Calculated properties

## Ge (Fd-3m), interstitial Ni at the intrinsic stacking fault on (111), charge 0, relative to its lowest site in the bulk
HSE06 on r2SCAN geometries (VASP) results
remark: not checked against measurements
site energy at 0.0 Å from the fault center with 6 Ge neighbors: -0.188 eV

## SiC (P6_3mc), interstitial helium at the (0001) quadruple Shockley stacking fault, (4,4) in Zhdanov notation,, 4H polytype, Zhdanov notation read towards the Si face, charge state 0, referenced to its most stable bulk site
HSE06 on r2SCAN geometries (VASP) results
remark: not checked against measurements
E_site (0.1 Å from the fault midplane toward the anion face, neighbors: 3 Si + 3 C): -0.004 eV

## Si (Fd-3m), hydrogen interstitial at a coherent twin boundary (CTB) lying on (111), net charge +1, measured from its minimum-energy position in the bulk
HSE06 on r2SCAN geometries (VASP) results
remark: not checked against measurements
site energy at 0.0 Å from the fault center with 2 Si neighbors: -0.051 eV

## GaP (F-43m), Ti on Ga's site at the coherent twin boundary on (111), a rotation twin, charge +1, relative to its site in the bulk on the polar fault's lower-energy side
PBEsol on rescaled r2SCAN geometries (VASP) results
remark: not checked against measurements; uncertain by about 0.005 eV from the potential step across the fault
relative defect energy ΔE at a hexagonal (h) site 1.2 Å from the fault mid-plane towards the anion-polar face: -0.054 eV
E_seg (cubic stacking, 2.0 Å from the fault midplane toward the cation face): -0.033 eV

## Ru (P6_3/mmc), In solute atom at the (0001) surface, non-reconstructed (01-19) stepped surface, terraces of average width 10.5 Å bounded alternately by A and B steps, for the densely packed B step with triangular microfacets, In line density 1/(8.1 Å) along the step, taking In substituted for Ru in the topmost layer at mid-terrace as zero
DFT (PBEsol) results
remark: not checked against measurements
relative energy of the solute on a step-edge Ru lattice site: -0.26 eV
site energy for substitution of a top-layer Ru atom at the foot of the step: 1.63 eV
E_site (solute adatom attached to the step, μ_Ru = E_bulk per atom): 0.06 eV
E_site (solute adatom on the terrace, μ_Ru = E_bulk per atom): 0.74 eV

## InP (F-43m), O on P's site at the intrinsic stacking fault on (111), charge +1, relative to its site in the bulk on the polar fault's lower-energy side
r2SCAN (VASP) results
remark: not checked against measurements; uncertain by about 0.005 eV from the potential step across the fault
relative defect energy ΔE at a hexagonal (h) site 0.4 Å from the fault mid-plane towards the anion-polar face: 0.006 eV
E_site at d = 3.0 Å from the fault center (cation-face side, hexagonal layer): -0.014 eV
E_site (cubic stacking, 3.9 Å from the fault midplane toward the anion face): 0.040 eV
E_site (cubic stacking, 10.7 Å from the fault midplane toward the anion face): 0.034 eV

## GaAs (F-43m), Sn substituting for As at the (110) antiphase boundary, laterally shifted from the ideal geometry, q = -1, referenced to the corresponding bulk site
HSE06 on r2SCAN geometries (VASP) results
remark: not checked against measurements; the reference site may not be converged
site energy at 1.1 Å from the fault center with 1 As and 3 Ga neighbors: -0.543 eV
site energy at 3.0 Å from the fault center with 4 Ga neighbors: 0.085 eV